First-principles data

Crystal & Symmetry & Case & Functional & Remark & Result \\
\hline
excess chlorine atom in a-W$_{36}$Si$_{14}$N$_{50}$ & - & in one cell, at the most stable site, with nearby atoms Si 2.12, W 2.53, W 3.14 Å away & r2SCAN & a most stable site has a host atom moved to another place, and a lower one may have been missed; a learned potential made the glass & atoms-in-molecules (AIM) net charge on the Cl atom -0.74 e; rough estimate of the partial volume of chlorine 13.3 Å3; maximum atomic displacement in the host (occurring for W) 3.49 angstrom \\
bare (111)-oriented aluminum surface & - & Cl atom (in Cl3Si; bonded to Si; one of 3 alike) of the adsorbed product of the step SiCl4 → SiCl3* + Cl*, coverage 0.91 per nm² & r2SCAN on r2SCAN+rVV10 geometries & the product may have lower forms & Bader charge on Cl in the ground state -0.76 e; final-state Bader charge of Cl, including the core-hole charge -0.06 e; adsorbate's uptake of Bader electrons in response to core ionisation (overstates the charge transfer) 0.47 \\
hydroxylated hexagonal La$_2$O$_3$(0001) (10.0 OH/nm²) & - & Cl atom (in CH3AlCl; bonded to Al, and to La of the surface; accepting 2 H bonds from O) of the adsorbed product of the step O-H* + AlMe2Cl → O-AlMeCl* + CH4, coverage 0.83 per nm² & r2SCAN on r2SCAN+rVV10 geometries & one of several forms of this termination; the surface is metastable, as it has a lower form; the product may have lower forms; a little less sure, as it converged slowly & final-state Bader charge of Cl, including the core-hole charge -0.02 e; adsorbate's uptake of Bader electrons in response to core ionisation (overstates the charge transfer) 0.15 \\
Ni$_2$Al$_3$ & P-3m1 & Cl diffusing interstitially, at the highest saddle for diffusion within the (001) plane, Cl next to 1 Ni and 4 Al & r2SCAN & - & QTAIM atomic charge q(Cl) -1.20 e; volume of the Cl atom's Bader basin 17.4 Å3 \\
(0001)-oriented wurtzite-phase ZnO, surface-hydroxylated to 5.6 bridging OH groups/nm² & - & Cl atom (bonded to Al, and to Zn of the surface; Cl-Al 2.46 Å, Cl-surface Zn 2.63 Å) of intact adsorbed AlCl3, coverage 0.92 per nm² & r2SCAN on r2SCAN+rVV10 geometries & the slab has an unscreened polarization field; partly dissociated, with a bond stretched by over 18%; at best metastable, as a reacted form is lower; a bond of the surface opens & Bader charge on Cl in the ground state -0.79 e; final-state Bader charge of Cl, including the core-hole charge -0.03 e; adsorbate's uptake of Bader electrons in response to core ionisation (overstates the charge transfer) 0.20 \\
bare monoclinic HfO2(001) & - & Cl atom (bonded to Zr, and to 2 Hf of the surface) of intact adsorbed ZrCl4, coverage 0.95 per nm² & r2SCAN on r2SCAN+rVV10 geometries & the surface is metastable, as it has a lower form; partly dissociated, with a bond stretched by over 18%; a bond of the surface opens & Bader charge on Cl in the ground state -0.70 e; final-state Bader charge of Cl, including the core-hole charge 0.00 e; adsorbate's uptake of Bader electrons in response to core ionisation (overstates the charge transfer) 0.20 \\